Computed values

Crystal & Case & Functional & Remark & Desorption energy (E$_{des}$) of the etch product [eV] \\
\hline
α-AlF3(01-12) with one added AlF3 unit & reaction Al(OiPr)3* → Al(OiPr)3(g) at the added Al atom (originally bonded to 5 F), 1.92 nm² cell & rev-vdW-DF2//r2SCAN+rVV10 & not checked against measurements & 4.20 \\